one carbon atom incorporated on the iridium sublattice of IrSi at 0.8 Å below the silicon-terminated (011) face, off-site relaxation of C, indices for a cell with b < a < c
functional: RPBE on rescaled rev-vdW-DF2 geometries
remark: the same calculation in rev-vdW-DF2 missed its lab check on pure metals
substitution energy (C taken from gaseous CH4 minus 2 H2, Ir returned to solid Ir): 4.34 eV

one Si atom filling a single Rh vacancy 2.3 Å beneath the Al/Rh-terminated (110) facet of RhAl
functional: BEEF-vdW on rescaled rev-vdW-DF2 geometries
remark: the same calculation in rev-vdW-DF2 missed its lab check on pure metals; metastable, as a structure with a displaced host atom lies lower
substitution energy (Si taken from solid Si, Rh returned to solid Rh): 2.70 eV
segregation energy (from the like site 4.3 Å deep, negative if this site is favored): -0.78 eV

Rh in place of one Co atom 0.7 Å below the Si-terminated CoSi2(111) surface
functional: rev-vdW-DF2
remark: this method missed its lab check on pure metals; the thin clean slab is slightly more stable with its upper planes slid
substitution energy (Rh taken from solid Rh, Co returned to ferromagnetic solid Co): -0.31 eV
segregation energy (from the like site 3.8 Å deep, negative if this site is favored): -0.37 eV

W atom occupying an Ir site in amorphous Ir45Ta55, mean across local environments, one per site
functional: r²SCAN
remark: not checked against measurements; a learned potential made the glass; only 2 sites gave a value
substitution energy (against bulk W and bulk Ir): 1.46 eV

O in place of one W atom 4.6 Å below the W(100) surface, O relaxes off the site
functional: RPBE on rescaled rev-vdW-DF2 geometries
remark: the same calculation in rev-vdW-DF2 missed its lab check on pure metals
substitution energy (O taken from gaseous H2O minus H2, W returned to solid W): 3.79 eV

Ru atom occupying an W site in amorphous WSi2, mean across local environments, one per site
functional: PBEsol on r2SCAN geometries
remark: not checked against measurements; a learned potential made the glass
substitution energy (against bulk Ru and bulk W): -0.72 eV

substitutional Cu impurity at a lattice site 2.3 Å beneath the (111) surface of Pd
functional: RPBE on rescaled rev-vdW-DF2 geometries
remark: the same calculation in rev-vdW-DF2 missed its lab check on pure metals
substitution energy (Cu taken from solid Cu, Pd returned to solid Pd): -0.32 eV
segregation energy (from the like site 4.5 Å deep, negative if this site is favored): -0.04 eV

I_Si in the surface plane of C54-TiSi2(111) (Si termination), iodine atom shifts off its nominal site on relaxing, crystal axes a < b < c
functional: RPBE on rescaled rev-vdW-DF2 geometries
remark: the same calculation in rev-vdW-DF2 missed its lab check on pure metals; the clean surface is partly reconstructed
substitution energy (I taken from gaseous HI minus ½ H2, Si returned to solid Si): -1.04 eV
segregation energy (from the like site 4.4 Å deep, negative if this site is favored): -4.24 eV

S substituting for one Si atom at a depth of 0.4 Å in Si-terminated NbSi2(10-12)
functional: RPBE on rescaled rev-vdW-DF2 geometries
remark: the same calculation in rev-vdW-DF2 missed its lab check on pure metals
substitution energy (S taken from gaseous H2S minus H2, Si returned to solid Si): -0.88 eV
segregation energy (from the like site 4.1 Å deep, negative if this site is favored): -1.81 eV

one O atom filling a single Ir vacancy 4.4 Å beneath the Al/Ir-terminated (110) facet of IrAl, O moves off-site on relaxation
functional: RPBE on rescaled rev-vdW-DF2 geometries
remark: the same calculation in rev-vdW-DF2 missed its lab check on pure metals
substitution energy (O taken from gaseous H2O minus H2, Ir returned to solid Ir): 2.78 eV

one titanium atom incorporated on the molybdenum sublattice of Mo3Si at 1.5 Å below the silicon-terminated (110) face
functional: r2SCAN+rVV10 on rescaled rev-vdW-DF2 geometries
remark: the same calculation in rev-vdW-DF2 missed its lab check on pure metals
substitution energy (Ti taken from solid Ti, Mo returned to solid Mo): -0.85 eV
segregation energy (from the like site 4.1 Å deep, negative if this site is favored): 0.02 eV

one arsenic atom incorporated on the titanium sublattice of Al3Ti at 4.0 Å below the aluminum-terminated (110) face, As moves off-site on relaxation
functional: RPBE on rescaled rev-vdW-DF2 geometries
remark: the same calculation in rev-vdW-DF2 missed its lab check on pure metals
substitution energy (As taken from gaseous AsH3 minus 3/2 H2, Ti returned to solid Ti): 1.41 eV

CsCl-type RuSi(110) slab with one Ag-for-Si substitution 2.1 Å below its Ru/Si-terminated surface
functional: r2SCAN+rVV10 on rescaled rev-vdW-DF2 geometries
remark: the same calculation in rev-vdW-DF2 missed its lab check on pure metals
substitution energy (Ag taken from solid Ag, Si returned to solid Si): 3.33 eV
segregation energy (from the like site 4.2 Å deep, negative if this site is favored): 0.24 eV

As substituting for one Mo atom 2.3 Å beneath the stepped Mo(321) surface
functional: BEEF-vdW on rescaled rev-vdW-DF2 geometries
remark: the same calculation in rev-vdW-DF2 missed its lab check on pure metals
substitution energy (As taken from gaseous AsH3 minus 3/2 H2, Mo returned to solid Mo): -0.08 eV
segregation energy (from the like site 4.0 Å deep, negative if this site is favored): 0.11 eV

P in place of one Al atom in the top plane of the Al-terminated γ-TiAl(110) surface, indices of the four-atom cell
functional: RPBE on rescaled rev-vdW-DF2 geometries
remark: the same calculation in rev-vdW-DF2 missed its lab check on pure metals
substitution energy (P taken from gaseous PH3 minus 3/2 H2, Al returned to solid Al): -1.05 eV
segregation energy (from the like site 5.5 Å deep, negative if this site is favored): -0.89 eV

C in place of one N atom in the top plane of the N-terminated ε-TaN(10-11) surface
functional: RPBE on rescaled rev-vdW-DF2 geometries
remark: the same calculation in rev-vdW-DF2 missed its lab check on pure metals
substitution energy (C taken from gaseous CH4 minus 2 H2, N returned to gaseous NH3 minus 3/2 H2): 2.63 eV

Rh atom occupying an Ta site in amorphous Ta39Al14N47, mean across local environments, one per site
functional: r²SCAN
remark: not checked against measurements; a learned potential made the glass
substitution energy (against bulk Rh and bulk Ta): 1.40 eV

substitutional N at a top-layer Si site of Ni/Si-terminated NiSi(111), off-site relaxation of N, indices for a cell with b < a < c
functional: RPBE on rescaled rev-vdW-DF2 geometries
remark: the same calculation in rev-vdW-DF2 missed its lab check on pure metals
substitution energy (N taken from gaseous NH3 minus 3/2 H2, Si returned to solid Si): 1.57 eV
segregation energy (from the like site 4.9 Å deep, negative if this site is favored): -2.53 eV

one nitrogen atom incorporated on the zirconium sublattice of ZrSi2 at 4.3 Å below the silicon-terminated (021) face, axes c < a < b, N relaxes off the site
functional: BEEF-vdW on rescaled rev-vdW-DF2 geometries
remark: the same calculation in rev-vdW-DF2 missed its lab check on pure metals
substitution energy (N taken from gaseous NH3 minus 3/2 H2, Zr returned to solid Zr): 4.20 eV
segregation energy (from the like site 4.6 Å deep, negative if this site is favored): -0.43 eV

Ni in place of one Rh atom 3.3 Å below the Si-terminated MnP-type RhSi(011) surface, axes b < a < c
functional: BEEF-vdW on rescaled rev-vdW-DF2 geometries
remark: the same calculation in rev-vdW-DF2 missed its lab check on pure metals
substitution energy (Ni taken from ferromagnetic solid Ni, Rh returned to solid Rh): 0.64 eV

B in place of one Si atom in the top plane of the Si-terminated hexagonal MoSi2(10-11) surface, B moves off-site on relaxation
functional: RPBE on rescaled rev-vdW-DF2 geometries
remark: the same calculation in rev-vdW-DF2 missed its lab check on pure metals; metastable, as a structure with a displaced host atom lies lower
substitution energy (B taken from gaseous BH3 minus 3/2 H2, Si returned to solid Si): 0.25 eV
segregation energy (from the like site 4.5 Å deep, negative if this site is favored): -0.37 eV

Si in place of one W atom 5.1 Å below the Si-terminated tetragonal WSi2(112) surface
functional: BEEF-vdW on rescaled rev-vdW-DF2 geometries
remark: the same calculation in rev-vdW-DF2 missed its lab check on pure metals
substitution energy (Si taken from solid Si, W returned to solid W): 3.62 eV

one Cu atom filling a single Sc vacancy 2.6 Å beneath the Al/Sc-terminated (111) facet of Al3Sc
functional: rev-vdW-DF2
remark: this method missed its lab check on pure metals
substitution energy (Cu taken from solid Cu, Sc returned to solid Sc): 2.12 eV
segregation energy (from the like site 4.9 Å deep, negative if this site is favored): -0.44 eV

W atom occupying an Ti site in amorphous Ti35Al15N50, mean across local environments, one per site
functional: RPBE on r2SCAN geometries
remark: not checked against measurements; a learned potential made the glass
substitution energy (against bulk W and bulk Ti): 2.65 eV